DFT results

crystal & symmetry & system & functional & remark & result \\
\hline
HfZr3N4 & P4/mmm & - & DFT-PBEsol & - & minimum optical phonon frequency ω_min at the Γ point (imaginary modes negative) 122.7 cm⁻¹ \\
BiIn3Sb2Te9 & Cm & sheet, 1 layer & r²SCAN+rVV10+SOC & doubtful & E_vac − E_VBM 5.27 eV \\
ordered SrTe0.5Se2.5 & Cmm2 & - & B3LYP & - & calculated bandgap 2.31 eV \\
La2In & Pnma & - & DFT-r2SCAN & - & DOS within ~0.4 eV of EF 1.043 states/eV per atom \\
Na2CdSTe & P3m1 & - & DFT-PBEsol & - & minimum optical phonon frequency ω_min at the Γ point (imaginary modes negative) 76.10 cm⁻¹ \\
Sr2Ag2In & C2/c & - & DFT (LDA) & doubtful: it includes the strain energy of another functional's geometry & E_f -0.37 eV/atom \\
Au2AgIn2Sn & P-4m2 & palladium dopant on a tin site, site fraction 1/4 & vdW-DF2 & doubtful: it includes the strain energy of another functional's geometry & substitution energy -0.11 eV \\
Sc2PdCu & P4/mmm & - & DFT-r2SCAN & - & lattice parameter a 3.264 Å; c lattice constant 6.543 Å; theoretical density 6.191 g/cm^3; average nearest-neighbor distance 2.823 Å; smallest interatomic separation 2.817 Å \\
CdHg3ZnTe5 & Imm2 & - & PET-OMAD-S+D3(BJ) (machine-learned potential) & - & E_f -0.14 eV/atom \\
Ti3Cu & P4/mmm & - & DFT-PBEsol & - & E_f -0.07 eV/atom \\
ordered ZnS0.125Se0.875 & R3m & neutral zinc self-interstitial, 48 atoms per supercell, pure elements as reference & DFT-PBEsol & - & formation energy E_f 2.72 eV \\
HfNb2Si2 (101) surface & P4/mbm & film thickness 10.8 Å & SG4 & - & work function 3.67 eV \\
TiSnS3Se & Imm2 & (110) surface, 10.1 Å film & DFT-r2SCAN & - & E_vac − E_VBM 5.94 eV \\
MnPtCuAl & - & slab cut parallel to the (110) plane, approximately 11 Å thick, with In on the outermost Al sites & DFT-HSE06 & - & net spin moment 1.10 μB/atom \\
CoCu6Al & R-3m & (11-20) surface, 6.0 Å film & DFT-HSE06 & - & DOS within ~0.2 eV of EF 0.273 states/eV per atom; spin polarization ratio near the Fermi energy -13.89 %; largest single-site spin moment (m_max) 1.974 Bohr magnetons \\
Mo3VS7Te & Pm & bromine dopant on a sulfur site (site 7 of 7), site fraction 1/14 & r²SCAN+D3(BJ) & - & DOS within ~0.4 eV of EF 0.224 states/eV per atom \\